[r²SCAN + Kubo-Greenwood on PBEsol geometries] RuAl [Pm-3m], randomly placed interstitial N atoms, 11.8 per 100 lattice sites, atoms at rest, averaged over directions (remark: not checked against measurements): residual resistivity = 91.8 μΩ cm, residual resistivity per defect concentration = 7.8 μΩ cm per % of sites
[r²SCAN + Kubo-Greenwood on PBEsol geometries] amorphous Al₃V (a-Al₃V), liquid-quenched, without atomic vibrations (remark: this method missed its lab check on glasses; a learned potential made the glass): residual resistivity = 172 μΩ cm
[LDA + Kubo-Greenwood on PBEsol geometries] CoSi₂ [Fm3̄m, No. 225], random distribution of interstitial oxygen, c = 2.9/100 per lattice site, no phonons, direction-averaged (remark: not checked against measurements): residual resistivity = 28.0 μΩ cm, residual resistivity per defect concentration = 9.7 μΩ cm per % of sites
[r²SCAN + Kubo-Greenwood on PBEsol geometries] amorphous Mo₅₀Al₅₀ (a-Mo₅₀Al₅₀), liquid-quenched, without atomic vibrations (remark: this method missed its lab check on glasses; a learned potential made the glass): residual resistivity = 191 μΩ cm
[PBEsol + Kubo-Greenwood] WC [P6̄m2, No. 187], random distribution of Si on the W sublattice, 12% of W sites, equivalent to 5.9 per 100 total lattice sites, no thermal vibrations, isotropic average (remark: not checked against measurements; the true value may be far higher, owing to localization; some light atoms bonded to each other): residual resistivity = 376 μΩ cm, residual resistivity per defect concentration = 64 μΩ cm per % of sites
[PBEsol + Kubo-Greenwood] Ni₂Si [Pnma, No. 62], chemical (antisite) disorder, long-range order parameter S = 0.91, with 1 fully ordered and 0 fully disordered, static lattice, directionally averaged (remark: not checked against measurements): residual resistivity = 62.1 μΩ cm
[PBEsol + Kubo-Greenwood] ZrSi [Cmcm, No. 63], vacancies created by randomly removing Zr atoms, 12% of Zr sites, equivalent to 6.2 per 100 total lattice sites, no thermal vibrations, isotropic average (remark: not checked against measurements): residual resistivity = 186 μΩ cm, residual resistivity per defect concentration = 30 μΩ cm per % of sites
[PBEsol + Kubo-Greenwood] RuSi [Pm-3m], randomly placed interstitial O atoms, 11.8 per 100 lattice sites, atoms at rest, averaged over directions (remark: not checked against measurements; the true value may be far higher, owing to localization; many defects may have changed form on relaxing; a cell changed shape, which a film might not allow): residual resistivity = 357 μΩ cm, residual resistivity per defect concentration = 30 μΩ cm per % of sites
[r²SCAN + Kubo-Greenwood on PBEsol geometries] Rh [Fm3̄m, No. 225], random distribution of interstitial oxygen, c = 2.9/100 per lattice site, no phonons, direction-averaged (remark: not checked against measurements): residual resistivity = 10.6 μΩ cm, residual resistivity per defect concentration = 3.7 μΩ cm per % of sites
[r²SCAN + Kubo-Greenwood on PBEsol geometries] Cu [Fm-3m], randomly placed P atoms on Cu sites, 2.9 per 100 lattice sites, atoms at rest, averaged over directions (remark: not checked against measurements): residual resistivity = 16.7 μΩ cm, residual resistivity per defect concentration = 5.8 μΩ cm per % of sites
[PBEsol + Kubo-Greenwood] amorphous Rh35Al65, melt-quenched, atoms at rest (remark: the same calculation in r2SCAN missed its lab check on glasses; a learned potential made the glass): residual resistivity = 205 μΩ cm
[PBEsol + Kubo-Greenwood] Al₈Mo₃ [C2/m, No. 12], chemical (antisite) disorder, long-range order parameter S = 0.01, with 1 fully ordered and 0 fully disordered, static lattice, directionally averaged (remark: not checked against measurements; a cell changed shape, which a film might not allow): residual resistivity = 143 μΩ cm
[PBEsol + Kubo-Greenwood] IrSi [Pnma, No. 62], vacancies created by randomly removing Si atoms, 12% of Si sites, equivalent to 6.0 per 100 total lattice sites, no thermal vibrations, isotropic average (remark: not checked against measurements; part may come from the host's own distortion; a cell changed shape, which a film might not allow): residual resistivity = 198 μΩ cm, residual resistivity per defect concentration = 33 μΩ cm per % of sites
[LDA + Kubo-Greenwood on PBEsol geometries] Mo [Im3̄m, No. 229], random distribution of Si on the Mo sublattice, c = 6.0/100 per lattice site, no phonons, direction-averaged (remark: not checked against measurements): residual resistivity = 41.0 μΩ cm, residual resistivity per defect concentration = 6.8 μΩ cm per % of sites
[LDA + Kubo-Greenwood on PBEsol geometries] Ti [P6₃/mmc, No. 194], random distribution of interstitial oxygen, c = 6.2/100 per lattice site, no phonons, direction-averaged (remark: not checked against measurements; the extrapolation to zero broadening is over 20% unsure): residual resistivity = 63.1 μΩ cm, residual resistivity per defect concentration = 10 μΩ cm per % of sites
[PBEsol + Kubo-Greenwood] TaC [Fm3̄m, No. 225], random distribution of Cl on the C sublattice, 24% of C sites, equivalent to 12.0 per 100 total lattice sites, no thermal vibrations, isotropic average (remark: not checked against measurements; the lattice partly rebuilt itself on relaxing; a cell changed shape, which a film might not allow; not fully relaxed): residual resistivity = 142 μΩ cm, residual resistivity per defect concentration = 12 μΩ cm per % of sites
[PBEsol + Kubo-Greenwood] amorphous Cu₈₀Al₂₀ (a-Cu₈₀Al₂₀), liquid-quenched, without atomic vibrations (remark: the same calculation in r2SCAN missed its lab check on glasses; one sample is partly crystalline; a learned potential made the glass): residual resistivity = 36.9 μΩ cm
[LDA + Kubo-Greenwood on PBEsol geometries] TaSi₂ [P6₂22, No. 180], vacancies created by randomly removing Si atoms, 5% of Si sites, equivalent to 3.2 per 100 total lattice sites, no thermal vibrations, isotropic average (remark: not checked against measurements): residual resistivity = 106 μΩ cm, residual resistivity per defect concentration = 33 μΩ cm per % of sites
[PBEsol + Kubo-Greenwood] Pd2Si [P-62m], randomly placed interstitial O atoms, 12.2 per 100 lattice sites, atoms at rest, averaged over directions (remark: not checked against measurements; from only two cells; part may come from the host's own distortion; the lattice partly rebuilt itself on relaxing; a cell changed shape, which a film might not allow): residual resistivity = 194 μΩ cm, residual resistivity per defect concentration = 16 μΩ cm per % of sites
[LDA + Kubo-Greenwood on PBEsol geometries] NiSi [Pnma], randomly placed P atoms on Si sites, 6.2 per 100 lattice sites, or 12% of the Si sites, atoms at rest, averaged over directions (remark: not checked against measurements; the extrapolation to zero broadening is over 20% unsure): residual resistivity = 13.4 μΩ cm, residual resistivity per defect concentration = 2.1 μΩ cm per % of sites
[PBEsol + Kubo-Greenwood] W [Im3̄m, No. 229], random distribution of interstitial carbon, c = 12.0/100 per lattice site, no phonons, direction-averaged (remark: not checked against measurements; spin-orbit coupling, which is left out, would probably raise it): residual resistivity = 62.7 μΩ cm, residual resistivity per defect concentration = 5.2 μΩ cm per % of sites
[r²SCAN + Kubo-Greenwood on PBEsol geometries] Al₃Ti [I4/mmm, No. 139], random distribution of interstitial oxygen, D0_22 phase, defect concentration 6.2 per 100 lattice sites, no lattice vibrations, isotropic average (remark: not checked against measurements): residual resistivity = 98.6 μΩ cm, residual resistivity per defect concentration = 16 μΩ cm per % of sites
[PBEsol + Kubo-Greenwood] TiSi [Pnma], randomly placed Si atoms on Ti sites, 3.1 per 100 lattice sites, or 6% of the Ti sites, atoms at rest, averaged over directions (remark: not checked against measurements; may be somewhat high, as the method gives the perfect crystal a resistivity too; the host has few or slow carriers, so it may be off severalfold): residual resistivity = 137 μΩ cm, residual resistivity per defect concentration = 44 μΩ cm per % of sites
[PBEsol + Kubo-Greenwood] Ni2Al3 [P-3m1], randomly placed Al vacancies, 3.0 per 100 lattice sites, or 5% of the Al sites, atoms at rest, averaged over directions (remark: not checked against measurements; over 15% unsure, as the sampled cells differ): residual resistivity = 38.0 μΩ cm, residual resistivity per defect concentration = 13 μΩ cm per % of sites